Calculations on Li4PdCdGa2 [R3m] with PET-OMAD-S (machine-learned potential) yield a lowest zone-centre optic mode frequency (negative when imaginary) of 69.12 cm-1. With PET-OMat-S (machine-learned potential), we obtain for Cu2Cr2PAs [P4mm] a lowest zone-centre optic mode frequency (negative when imaginary) of 90.87 cm-1. With PET-OMAD-S (machine-learned potential), we obtain for VNbCO [R3m] a lowest zone-centre optic mode frequency (negative when imaginary) of 211.9 cm-1. With DFT-PBEsol, we obtain for Ga2GeSiO7 [Cm] a lowest zone-centre optic mode frequency (negative when imaginary) of -45.32 cm-1, a one-third of the trace of the high-frequency dielectric tensor of 3.644 and an orientationally averaged refractive index in the long-wavelength limit of 1.909. With MACE-MPA-0 (machine-learned potential), we obtain for SnGe2O6 [C222] a lowest zone-centre optic mode frequency (negative when imaginary) of -99.37 cm-1. Calculations on ordered In0.5Ga0.5N [P3m1] (under uniaxial strain of +1.5% in the [1-100] direction, other dimensions fixed) with GFN1-xTB (tight binding) yield a lowest zone-centre optic mode frequency (negative when imaginary) of 79.09 cm-1. With PET-OMat-S (machine-learned potential), we obtain for hexagonal La2O2S [P-3m1] (+2.4% biaxial strain in the (11-20) plane) a lowest zone-centre optic mode frequency (negative when imaginary) of 90.98 cm-1. With DFT-PBE, we obtain for rutile-type cobalt difluoride (remark: not the ground state) a lowest zone-centre optic mode frequency (negative when imaginary) of 78.98 cm-1. With DFT-PBEsol, we obtain for HfSnO4 [R-3m] a lowest zone-centre optic mode frequency (negative when imaginary) of 111.7 cm-1, a one-third of the trace of the high-frequency dielectric tensor of 5.432, an orientationally averaged refractive index in the long-wavelength limit of 2.331 and a signed birefringence (nε − nω) of -0.053. With PET-OMAD-S (machine-learned potential), we obtain for ordered AlAs0.5Sb0.5 [P4/mmm] (pressurized to 1 GPa) a lowest zone-centre optic mode frequency (negative when imaginary) of -64.90 cm-1. Calculations on a sheet of TaS2 (tantalum(IV) sulfide) (under an in-plane biaxial strain of +0.75%) with DFT-PBEsol yield a lowest zone-centre optic mode frequency (negative when imaginary) of 223.2 cm-1. Calculations on MoP (molybdenum phosphide) [I41md] (fixed TaP cell) with DFT-r2SCAN yield a lowest zone-centre optic mode frequency (negative when imaginary) of 130.6 cm-1. With SevenNet-l3i5 (machine-learned potential), we obtain for NaZnAs [P4/nmm] (+2.25% biaxial strain in the (001) plane, other dimensions held) a lowest zone-centre optic mode frequency (negative when imaginary) of 80.18 cm-1. With SevenNet-l3i5 (machine-learned potential), we obtain for CrMnSe2 [P4/mmm] a lowest zone-centre optic mode frequency (negative when imaginary) of 62.58 cm-1. With SevenNet-l3i5 (machine-learned potential), we obtain for Au3Ag2In2Sb3 [Pm] (remark: doubtful: it relaxed to a cell whose proportions differ from the given one's by over 8%) a lowest zone-centre optic mode frequency (negative when imaginary) of -25.55 cm-1. With CHGNet 0.3.0 (machine-learned potential), we obtain for a sheet of Au2Se2Te a lowest zone-centre optic mode frequency (negative when imaginary) of -94.34 cm-1.